Simulation summary

crystal; symmetry; case; functional; remark; result
trigonal Pd₄Cu₃Al₂; P3̄m1; -; HSE06 hybrid DFT; -; N(E) within ~0.2 eV of E_F 0.155 states/eV per atom
Ta5W4Cu; P4/mmm; (110) surface, 6.8 Å film; r2SCAN meta-GGA; -; N(E) within ~0.2 eV of E_F 0.927 states/eV per atom
trigonal Co₂Ag(101̄0) slab; P3̄m1; 9.1 Å thick; DFT-LDA; -; "N(E) within ~0.2 eV of E_F 1.073 states/eV per atom; DOS spin polarization near E_F -65.30 %; maximum local spin moment 1.739 μ_B"
ZrTa2N; P4/nmm; (100) surface, 8.2 Å film; HSE06 hybrid DFT; -; N(E) within ~0.2 eV of E_F 0.595 states/eV per atom
rhombohedral Co₂Cu₅; R3̄m; -; r2SCAN meta-GGA; -; "N(E) within ~0.2 eV of E_F 0.399 states/eV per atom; DOS spin polarization near E_F -30.46 %; maximum local spin moment 1.892 μ_B"
YZn₂Ga; -; slab model of the (101̄0) surface, approximately 7 Å thick, indexed in the unit cell of the ordered structure; SG4; doubtful; N(E) within ~0.2 eV of E_F 0.497 states/eV per atom
rhombohedral Cu₂Sb₃; R3̄c; -; r2SCAN meta-GGA; -; N(E) within ~0.2 eV of E_F 0.354 states/eV per atom
trigonal Hf₂VCN₂(112̄0) slab; P3m1; 4.7 Å thick; r2SCAN meta-GGA; -; N(E) within ~0.2 eV of E_F 0.485 states/eV per atom
trigonal Hf₃TiP₄(112̄0) slab; P3m1; 5.4 Å thick; rev-vdW-DF2; -; N(E) within ~0.2 eV of E_F 0.471 states/eV per atom
tetragonal CaLaCo₄As₄(101) slab; P4/mmm; 3.7 Å thick; DFT (PBEsol); -; "N(E) within ~0.2 eV of E_F 0.919 states/eV per atom; DOS spin polarization near E_F -62.24 %; maximum local spin moment 0.734 μ_B"
Mn5Ir; P-62m; (10-10) surface, 15.1 Å film; DFT-LDA; -; N(E) within ~0.2 eV of E_F 1.178 states/eV per atom
TaTi2Si3; P2/m; (100) surface, 11.2 Å film; DFT (PBEsol); doubtful; N(E) within ~0.2 eV of E_F 0.625 states/eV per atom
tetragonal BaMn₂Bi₂(100) slab; I4/mmm; 6.8 Å thick; HSE12; not the ground state; "N(E) within ~0.2 eV of E_F 0.162 states/eV per atom; maximum local spin moment 4.371 μ_B"
V2MoPd; P4/mmm; (110) surface, 4.3 Å film; HSE06 hybrid DFT; -; N(E) within ~0.2 eV of E_F 0.553 states/eV per atom
Y₂NiZn; -; slab model of the (110) surface, thickness ≈ 10 Å, Lu substituted for the outermost Y; vdW-DF-cx; -; N(E) within ~0.2 eV of E_F 0.662 states/eV per atom
tetragonal Rh₂In₂Sn(100) slab; P4/mbm; 7.1 Å thick; vdW-DF-cx; -; N(E) within ~0.2 eV of E_F 0.674 states/eV per atom
ZrCl; P-3m1; sheet, 1 layer; r²SCAN+D3(BJ); -; N(E) within ~0.2 eV of E_F 0.540 states/eV per atom
NbNi2Al5; I4/mmm; (100) surface, 5.9 Å film; HISS; -; N(E) within ~0.2 eV of E_F 0.244 states/eV per atom
hexagonal Sc₃Pd₂In₃(101̄0) slab; P6̄2m; 12.8 Å thick; r2SCAN meta-GGA; -; N(E) within ~0.2 eV of E_F 0.726 states/eV per atom
monoclinic Si₃C₂Ge; Cm; -; DFT (PBEsol); -; N(E) within ~0.2 eV of E_F 0.214 states/eV per atom
trigonal Cs₂FeF₆; P3̄m1; -; r2SCAN meta-GGA; -; "N(E) within ~0.2 eV of E_F 0.607 states/eV per atom; DOS spin polarization near E_F 100 %; maximum local spin moment 3.389 μ_B"
NbRh₅; -; slab model of the (100) surface, thickness: approx. 8 Å; rMS-RPBEl; -; N(E) within ~0.2 eV of E_F 1.257 states/eV per atom
WRu₃Al₂; -; slab model of the (110) surface, approximately 8 Å thick, {110} in cubic notation, with copper replacing the outermost aluminum; HISS; -; N(E) within ~0.2 eV of E_F 0.474 states/eV per atom
Ca2Pd2Ge; C2/c; -; rev-vdW-DF2; -; N(E) within ~0.2 eV of E_F 0.532 states/eV per atom
cubic Ba₂EuReO₆(110) slab; Fm3̄m; 8.9 Å thick; DFT (PBEsol); not the ground state; "N(E) within ~0.2 eV of E_F 0.560 states/eV per atom; DOS spin polarization near E_F 42.17 %; maximum local spin moment 6.404 μ_B"
tetragonal Zr₄AuGe(101) slab; P4/mcc; 4.2 Å thick; DFT-LDA; -; N(E) within ~0.2 eV of E_F 1.204 states/eV per atom
monoclinic YSc₅S₆(010) slab; C2/m; 5.5 Å thick; HISS+SOC; -; N(E) within ~0.2 eV of E_F 0.315 states/eV per atom
rhombohedral V₄W; R3̄m; -; r²SCAN-L; -; N(E) within ~0.2 eV of E_F 1.478 states/eV per atom
Zr3C2N; -; (10-10) film, about 8 Å thick ({211} on the underlying cubic axes), with O for the outermost C; DFT (PBEsol); -; N(E) within ~0.2 eV of E_F 0.480 states/eV per atom
tetragonal Pd₄Cu₅; I4/mmm; -; DFT-LDA; -; N(E) within ~0.2 eV of E_F 0.558 states/eV per atom
Ni2AuCu; P4mm; (110) surface, 3.8 Å film; BEEF-vdW; -; "N(E) within ~0.2 eV of E_F 1.090 states/eV per atom; DOS spin polarization near E_F -60.24 %; maximum local spin moment 0.548 μ_B"
tetragonal MgW₄Ir₅(110) slab; P4/mmm; 3.9 Å thick; DFT (PBEsol); -; N(E) within ~0.2 eV of E_F 0.915 states/eV per atom